Computed values

amorphous Zn75Sn25 oxide / r2SCAN+rVV10 (remark: a learned potential made the glass) / electronic dielectric constant 4.28 / static dielectric constant ε_0 13.2
amorphous Sn13Ge5Sb6Se76 (at.%) / r2SCAN+rVV10 (remark: a learned potential made the glass) / electronic dielectric constant 8.61 / static dielectric constant ε_0 15.0
amorphous Sb19Ge16S43Te22 / r2SCAN+rVV10 (remark: a learned potential made the glass) / electronic dielectric constant 8.76 / static dielectric constant ε_0 17.5
amorphous Si0.93Al0.07O1.087N0.585 / r2SCAN+rVV10 (remark: a learned potential made the glass) / electronic dielectric constant 2.81 / static dielectric constant ε_0 5.62
amorphous Hf0.71Al0.29O0.76N0.73 / r2SCAN+rVV10 (remark: a learned potential made the glass) / electronic dielectric constant 5.44 / static dielectric constant ε_0 21.7
amorphous (ZnO)0.742(In2O3)0.258 / r2SCAN+rVV10 (remark: a learned potential made the glass) / electronic dielectric constant 4.49 / static dielectric constant ε_0 14.4
amorphous Si56Zr23Sr16Mg5 oxynitride with 54% N / r2SCAN+rVV10 (remark: a learned potential made the glass) / electronic dielectric constant 4.03 / static dielectric constant ε_0 12.7
amorphous Ge25As14Sb17Se44 (at.%) / r2SCAN+rVV10 (remark: a learned potential made the glass) / electronic dielectric constant 12.2 / static dielectric constant ε_0 23.0
amorphous Ge14Sb37S49 (at.%) / r2SCAN+rVV10 (remark: a learned potential made the glass) / electronic dielectric constant 9.70 / static dielectric constant ε_0 20.3
amorphous La0.54Hf0.46O0.995N0.49 / r2SCAN+rVV10 (remark: a learned potential made the glass) / electronic dielectric constant 5.12 / static dielectric constant ε_0 25.5
amorphous (In2O3)0.19(ZnO)0.357(ZrO2)0.274(HfO2)0.179 / r2SCAN+rVV10 (remark: a learned potential made the glass) / electronic dielectric constant 4.42 / static dielectric constant ε_0 19.1
amorphous Si68Al32 oxynitride with 49% N / r2SCAN+rVV10 (remark: a learned potential made the glass) / electronic dielectric constant 3.29 / static dielectric constant ε_0 7.82
amorphous Zn49Sn29Al12Ga10 oxide / r2SCAN+rVV10 (remark: a learned potential made the glass) / electronic dielectric constant 3.95 / static dielectric constant ε_0 13.1
amorphous Hf0.59La0.41O1.113N0.455 / r2SCAN+rVV10 (remark: a learned potential made the glass) / electronic dielectric constant 5.06 / static dielectric constant ε_0 24.3
amorphous Ti65Zr35 oxide / r2SCAN+rVV10 (remark: a learned potential made the glass) / electronic dielectric constant 5.35 / static dielectric constant ε_0 29.9
amorphous Si0.93Ca0.07O1.452N0.319 / r2SCAN+rVV10 (remark: a learned potential made the glass) / electronic dielectric constant 2.50 / static dielectric constant ε_0 5.19
amorphous (Nb2O5)0.613(TiO2)0.387 / r2SCAN+rVV10 (remark: a learned potential made the glass) / electronic dielectric constant 4.78 / static dielectric constant ε_0 27.8
amorphous (In2O3)0.626(SnO2)0.293(ZrO2)0.081 / r2SCAN+rVV10 (remark: a learned potential made the glass) / electronic dielectric constant 4.44 / static dielectric constant ε_0 17.6
amorphous (SnO2)0.81(In2O3)0.19 / r2SCAN+rVV10 (remark: a learned potential made the glass) / electronic dielectric constant 4.38 / static dielectric constant ε_0 16.1
amorphous Zr71Ti14Al9Hf6 oxide / r2SCAN+rVV10 (remark: a learned potential made the glass) / electronic dielectric constant 4.75 / static dielectric constant ε_0 25.2
amorphous Ga2O3 / r2SCAN+rVV10 (remark: a learned potential made the glass) / electronic dielectric constant 3.60 / static dielectric constant ε_0 11.9
amorphous (B2O3)0.376(SiO2)0.582(P2O5)0.043 / r2SCAN+rVV10 (remark: a learned potential made the glass; the cells have voids) / electronic dielectric constant 2.14 / static dielectric constant ε_0 3.66
amorphous (Ga2O3)0.333(SiO2)0.4(WO3)0.267 / r2SCAN+rVV10 (remark: a learned potential made the glass) / electronic dielectric constant 2.87 / static dielectric constant ε_0 7.50
amorphous (ZnO)0.46(SnO2)0.23(GeO2)0.17(WO3)0.14 / r2SCAN+rVV10 (remark: a learned potential made the glass) / electronic dielectric constant 3.88 / static dielectric constant ε_0 13.0